Simulation summary

Formula & Space group & Method & Color coordinate L* & a* coordinate in CIELAB color space & b* value & CIELAB chroma C* \\
\hline
tetragonal Mg$_{2}$RhIn & P4/mmm & r2SCAN & 86 & 0.00 & 9 & 9 \\
tetragonal ordered Mg$_{0.5}$Zn$_{0.5}$Au & P4/mmm & r2SCAN & 91 & 0.00 & -3 & 3 \\
rhombohedral La$_{3}$Ni$_{8}$Al & R3m & r2SCAN & 79 & 0.00 & 2 & 2 \\
Ba2RhHfO6 & Fm-3m & r2SCAN & 47 & 6 & -1 & 6 \\
Y3Ru2Ga4 & C2/m & r2SCAN & 76 & 0.00 & 3 & 3 \\
tetragonal BaAu$_{2}$Zn$_{2}$ & I4/mmm & r2SCAN & 86 & 1 & 2 & 2 \\
MnPd6As & P4/mmm & r2SCAN & 83 & -2 & 0.00 & 2 \\
orthorhombic YNi$_{4}$In & Cmmm & r2SCAN & 82 & 1 & 6 & 6 \\
hexagonal Ca$_{3}$PtAl$_{3}$Ge$_{2}$ & P$\bar{6}$2m & r2SCAN & 78 & -8 & 6 & 10 \\
orthorhombic Ti$_{3}$GeC & Pnma & r2SCAN & 74 & 1 & 1 & 2 \\
cubic MnAlCr$_{4}$S$_{8}$ & F$\bar{4}$3m & r2SCAN & 61 & -3 & -2 & 4 \\
monoclinic IrPt$_{3}$B$_{2}$ & C2/m & r2SCAN & 76 & 0.00 & 3 & 3 \\